We ran r2SCAN+rVV10 on the reaction Si-H + H2S → Si-SH + H2 of one molecule with one Si-H bond in H12Si108 model of a-Si:H with 10% H (at one 1.5 Å bond picked for a low product, with the attacked Si bonded to 1 H and 3 Si, and the leaving H to 1 Si, at the transition state) (remark: a learned potential made the glass) and found that its imaginary wavenumber with the rest of the glass held still is 1011 cm-1, its distance from the attacked Si to the leaving H is 1.67 Å, its distance from the attacked Si to the molecule's S is 2.59 Å, its distance from the molecule's S to the transferred H is 1.53 Å and its distance from the leaving H to the transferred H is 1.12 Å.